According to r2SCAN, the (11-20) facet of rhombohedral Sr6ScAlB6O18 (space group No. 148) (remark: about 2.2 eV more on a face of like energy) has an electron affinity (semilocal DFT) of -1.09 eV and a semilocal ionization energy of 4.29 eV.
According to r2SCAN+rVV10, the (010) facet of monoclinic MgNa2SiO4 (space group No. 7) (remark: about 0.4 eV less on a face of like energy) has an electron affinity (semilocal DFT) of 1.28 eV and a semilocal ionization energy of 5.83 eV.
At the r2SCAN+rVV10 level, the (112) facet of tetragonal AlPO4 (aluminium orthophosphate) (space group No. 82) (remark: from the mean of two faces 1.9 eV apart; about 1.0 eV more on a face of like energy) shows an electron affinity (semilocal DFT) of 3.00 eV and a semilocal ionization energy of 9.52 eV.
According to r2SCAN+rVV10, the (001) facet of triclinic ordered Bi2Se0.75S2.25 (space group No. 2) has an electron affinity (semilocal DFT) of 4.29 eV and a semilocal ionization energy of 5.62 eV.
According to r2SCAN+rVV10, the (001) facet of monoclinic NaGaS2O8 (space group No. 12) has an electron affinity (semilocal DFT) of 0.81 eV and a semilocal ionization energy of 6.18 eV.
According to r2SCAN, the (100) facet of wurtzite-derived cadmium germanium nitride has an electron affinity (semilocal DFT) of 4.49 eV and a semilocal ionization energy of 5.92 eV.
At the r2SCAN+rVV10 level, the (001) facet of tetragonal GaSr2SbO6 (space group No. 87) (remark: from the mean of two faces 2.2 eV apart; about 2.0 eV more on a face of like energy) shows an electron affinity (semilocal DFT) of 2.94 eV and a semilocal ionization energy of 5.28 eV.
According to r2SCAN, the (011) facet of cristobalite-type phosphoryl nitride (space group No. 24) (remark: about 0.6 eV less on a face of like energy) has an electron affinity (semilocal DFT) of 3.48 eV and a semilocal ionization energy of 9.29 eV.
According to r2SCAN+rVV10, the (001) surface of Hg3BeTe4 (space group I-42m) (remark: about 0.5 eV more on a face of like energy) has an electron affinity (semilocal DFT) of 4.24 eV and a semilocal ionization energy of 4.82 eV.
According to r2SCAN+rVV10, the (20-1) facet of monoclinic Bi2WO6 (bismuth tungsten oxide) (space group No. 12) has an electron affinity (semilocal DFT) of 4.44 eV and a semilocal ionization energy of 6.87 eV.
At the r2SCAN level, the (20-1) facet of monoclinic TiGa4O8 (space group No. 12) shows an electron affinity (semilocal DFT) of 5.98 eV and a semilocal ionization energy of 8.98 eV.
At the r2SCAN level, the (101) facet of melilite-type ZnCa2Si2O7 shows an electron affinity (semilocal DFT) of 1.84 eV and a semilocal ionization energy of 6.58 eV.